Simulation summary

Formula  Space group  System  Theory  Remark  Specific surface energy [J m-2]
BaMgBiF  P4/nmm  (100) surface, 7.0 Å film  PET-MAD-S 1.6 (machine-learned potential)  -  0.7
Fe₇Mn  I4/mmm, tetragonal  (100)-oriented surface, 7.9 Å slab  HISS  doubtful: it includes the strain energy of another functional's geometry  1.9
Ni₈N  Fm-3m, cubic  (111)-oriented surface, 8.2 Å slab  DFT-PBEsol  -  2.3
BiCu₂Sc₂  P4/mbm, tetragonal  (101)-oriented surface, 6.7 Å slab  DFT (r2SCAN)  -  1.2
Fe3CoPt4  P4/mmm  (110) surface, 5.7 Å film  HISS  doubtful: it includes the strain energy of another functional's geometry  1.9
GaAgAuSc  F-43m, cubic  (110)-oriented surface, 4.6 Å slab  r²SCAN+SOC  doubtful: it includes the strain energy of another functional's geometry  1.1
In₂Mg  C2/c, monoclinic  (001)-oriented surface, 20.6 Å slab  SevenNet-l3i5 (machine-learned potential)  doubtful  0.4
VB₃  C2/m, monoclinic  (001)-oriented surface, 11.0 Å slab  DFT (r2SCAN)  -  3.7
PtTiSi₂  Pmn2₁, orthorhombic  (010)-oriented surface, 5.6 Å slab  DFT (r2SCAN)  -  1.5
Ru4FeAl5  P4/mmm  (110) surface, 6.3 Å film  hybrid DFT (HSE06)  doubtful: it includes the strain energy of another functional's geometry  2.2
NiWSi  Pnma, orthorhombic  (001)-oriented surface, 3.5 Å slab  DFT-PBEsol  -  2.6
Pd₂GeSi  P2₁, monoclinic  (100)-oriented surface, 9.8 Å slab  r²SCAN+rVV10  doubtful: it includes the strain energy of another functional's geometry  0.9
RhIrTi₄  P4/mmm, tetragonal  (110)-oriented surface, 8.6 Å slab  hybrid DFT (HSE06)  doubtful: it includes the strain energy of another functional's geometry  2.4
PtMo  P4/mmm, tetragonal  (101)-oriented surface, 4.5 Å slab  MEAM (force field)  -  2.3
orthorhombic lanthanum titanium trioxide  Pnma, orthorhombic  (100)-oriented surface, 8.4 Å slab  HISS  doubtful: it includes the strain energy of another functional's geometry  1.1
Al₆RhGe₂  P-62m, hexagonal  (10-10)-oriented surface, 11.6 Å slab  PET-OMat-S (machine-learned potential)  -  0.6
Sn₂CaS₃  I4/mmm, tetragonal  (110)-oriented surface, 8.6 Å slab  HSEsol  doubtful: it includes the strain energy of another functional's geometry  0.3
Zn₄Pd₄Ba₃  I-43m, cubic  (001)-oriented surface, 7.9 Å slab  MACE-MPA-0 (machine-learned potential)  -  0.7
Ru2Co3Ni2  Cm  (010) surface, 5.3 Å film  DFT (r2SCAN)  doubtful  2.5
KRb₄F₅  I4/m, tetragonal  (110)-oriented surface, 12.4 Å slab  SCAN+rVV10  doubtful: it includes the strain energy of another functional's geometry  0.4
Ni₆CoFe₃  P2₁/m, monoclinic  (010)-oriented surface, 8.0 Å slab  MEAM (force field)  -  1.9
IrCoNiAl3  Amm2  (010) surface, 8.2 Å film  DFT-PBEsol  -  1.9
Cu₂AuY₃Mg₃  P-62m, hexagonal  (10-10)-oriented surface, 12.8 Å slab  rev-vdW-DF2  doubtful: it includes the strain energy of another functional's geometry  1.3
ScB4  P4/mbm  (100) surface, 13.8 Å film  hybrid DFT (HSE06)  doubtful: it includes the strain energy of another functional's geometry  2.6
AgCa₂  I4/mmm, tetragonal  (100)-oriented surface, 9.2 Å slab  DFT (r2SCAN)  -  0.7
ZnCo₆Ti₅  Immm, orthorhombic  (001)-oriented surface, 18.6 Å slab  DFT-PBEsol  -  2.3
GaTi₃C  C2/m, monoclinic  (110)-oriented surface, 5.9 Å slab  hybrid DFT (HSE06)  doubtful: it includes the strain energy of another functional's geometry  2.6
GaIn₂NSb₂  P3m1, trigonal  (11-20)-oriented surface, 4.1 Å slab  DFT-PBEsol  -  0.2
AuInSb  F-43m  (110) surface, 9.4 Å film  DFT-PBEsol  -  0.5
NbFeGe  Pnma  (001) surface, 10.5 Å film  PET-OMat-S (machine-learned potential)  -  2.3
Ni₂CoRu₃  Cm, monoclinic  (010)-oriented surface, 7.8 Å slab  DFT-PBEsol  -  3.1
beryllium monoxide  F-43m, cubic  (110)-oriented surface, 5.4 Å slab  Tersoff (force field)  -  0.9